Compound & Space group & Method & Remark & Result \\
\hline
TlBr3 & R-3 & r2SCAN+rVV10 shifted to the HSE06 gap & - & calculated onset–gap separation (E$_{onset}$ − E$_{gap}$) 0.13 eV; direct absorption edge (α = 10 μm⁻¹) 2.85 eV; linear absorption coefficient (direct transitions, 589 nm) 0.00 per μm; photovoltaic efficiency limit of a 0.5 μm film from direct optical transitions 10.7 % \\
Ga$_2$PoSe$_4$ & I4/m & r2SCAN+rVV10 shifted to the HSE06 gap & - & calculated onset–gap separation (E$_{onset}$ − E$_{gap}$) 0.49 eV; direct absorption edge (α = 10 μm⁻¹) 2.83 eV; linear absorption coefficient (direct transitions, 589 nm) 0.00 per μm; photovoltaic efficiency limit of a 0.5 μm film from direct optical transitions 8.7 % \\
Sb3AsS6 & Cmc21 & r2SCAN+rVV10 shifted to the HSE06 gap & - & calculated onset–gap separation (E$_{onset}$ − E$_{gap}$) 0.13 eV; direct absorption edge (α = 10 μm⁻¹) 2.56 eV; linear absorption coefficient (direct transitions, 589 nm) 0.00 per μm; photovoltaic efficiency limit of a 0.5 μm film from direct optical transitions 16.6 % \\
Ta$_3$TeI$_7$ & P6$_3$mc & r2SCAN+rVV10 shifted to the HSE06 gap & - & calculated onset–gap separation (E$_{onset}$ − E$_{gap}$) 0.09 eV; direct absorption edge (α = 10 μm⁻¹) 2.02 eV; linear absorption coefficient (direct transitions, 589 nm) 15 per μm; photovoltaic efficiency limit of a 0.5 μm film from direct optical transitions 30.7 % \\
CuInHfTe$_3$ & Cmcm & r2SCAN+rVV10 shifted to the HSE06 gap & - & calculated onset–gap separation (E$_{onset}$ − E$_{gap}$) 0.04 eV; direct absorption edge (α = 10 μm⁻¹) 1.26 eV; linear absorption coefficient (direct transitions, 589 nm) 39 per μm; photovoltaic efficiency limit of a 0.5 μm film from direct optical transitions 11.1 % \\
PmTb4N5 & I4/m & r2SCAN shifted to the HSE06 gap & 4f levels left out & calculated onset–gap separation (E$_{onset}$ − E$_{gap}$) 0.28 eV; direct absorption edge (α = 10 μm⁻¹) 1.13 eV; linear absorption coefficient (direct transitions, 589 nm) 22 per μm; photovoltaic efficiency limit of a 0.5 μm film from direct optical transitions 20.1 % \\
Cs$_4$Au$_2$BiAs & Amm2 & r2SCAN+rVV10 shifted to the HSE06 gap & - & calculated onset–gap separation (E$_{onset}$ − E$_{gap}$) 0.22 eV; direct absorption edge (α = 10 μm⁻¹) 2.02 eV; linear absorption coefficient (direct transitions, 589 nm) 15 per μm; photovoltaic efficiency limit of a 0.5 μm film from direct optical transitions 23.8 % \\
RbIrH$_2$Cl$_8$ & P$\bar{1}$ & r2SCAN+rVV10 shifted to the HSE06 gap & - & calculated onset–gap separation (E$_{onset}$ − E$_{gap}$) 0.02 eV; direct absorption edge (α = 10 μm⁻¹) 1.23 eV; linear absorption coefficient (direct transitions, 589 nm) 20 per μm; photovoltaic efficiency limit of a 0.5 μm film from direct optical transitions 31.7 % \\
Rb$_3$CuMg$_2$Cl$_9$ & C2/m & r2SCAN+rVV10 shifted to the HSE06 gap & - & calculated onset–gap separation (E$_{onset}$ − E$_{gap}$) 0.37 eV; direct absorption edge (α = 10 μm⁻¹) 3.19 eV; linear absorption coefficient (direct transitions, 589 nm) 0.00 per μm; photovoltaic efficiency limit of a 0.5 μm film from direct optical transitions 8.0 % \\
CaGd$_4$ON$_4$ & I4/m & r2SCAN shifted to the HSE06 gap & - & calculated onset–gap separation (E$_{onset}$ − E$_{gap}$) 0.39 eV; direct absorption edge (α = 10 μm⁻¹) 1.66 eV; linear absorption coefficient (direct transitions, 589 nm) 13 per μm; photovoltaic efficiency limit of a 0.5 μm film from direct optical transitions 17.8 % \\
RbUS4 & C2/c & r2SCAN+rVV10 shifted to the HSE06 gap & - & calculated onset–gap separation (E$_{onset}$ − E$_{gap}$) 0.08 eV; direct absorption edge (α = 10 μm⁻¹) 2.20 eV; linear absorption coefficient (direct transitions, 589 nm) 4.7 per μm; photovoltaic efficiency limit of a 0.5 μm film from direct optical transitions 24.8 % \\
indium monosulfide (InS) & P6$_3$/mmc & r2SCAN+rVV10 shifted to the HSE06 gap & - & calculated onset–gap separation (E$_{onset}$ − E$_{gap}$) 0.08 eV; direct absorption edge (α = 10 μm⁻¹) 3.41 eV; linear absorption coefficient (direct transitions, 589 nm) 2.1 per μm; photovoltaic efficiency limit of a 0.5 μm film from direct optical transitions 24.5 % \\
CsNbSe$_3$ & Cmc2$_1$ & r2SCAN+rVV10 shifted to the HSE06 gap & - & calculated onset–gap separation (E$_{onset}$ − E$_{gap}$) 0.85 eV; direct absorption edge (α = 10 μm⁻¹) 1.55 eV; photovoltaic efficiency limit of a 0.5 μm film from direct optical transitions 9.2 % \\
SrCuScSe$_3$ & Pnma & r2SCAN shifted to the HSE06 gap & - & calculated onset–gap separation (E$_{onset}$ − E$_{gap}$) 0.65 eV; direct absorption edge (α = 10 μm⁻¹) 2.80 eV; linear absorption coefficient (direct transitions, 589 nm) 0.94 per μm; photovoltaic efficiency limit of a 0.5 μm film from direct optical transitions 15.5 % \\
AgCd$_3$PS$_6$ & Cc & r2SCAN shifted to the HSE06 gap & - & calculated onset–gap separation (E$_{onset}$ − E$_{gap}$) 0.14 eV; direct absorption edge (α = 10 μm⁻¹) 3.85 eV; linear absorption coefficient (direct transitions, 589 nm) 0.00 per μm; photovoltaic efficiency limit of a 0.5 μm film from direct optical transitions 8.2 % \\
rubidium germanium bromide (RbGeBr$_3$) & Pna2$_1$ & r2SCAN+rVV10 shifted to the HSE06 gap & - & calculated onset–gap separation (E$_{onset}$ − E$_{gap}$) 0.05 eV; direct absorption edge (α = 10 μm⁻¹) 3.16 eV; linear absorption coefficient (direct transitions, 589 nm) 0.00 per μm; photovoltaic efficiency limit of a 0.5 μm film from direct optical transitions 11.1 % \\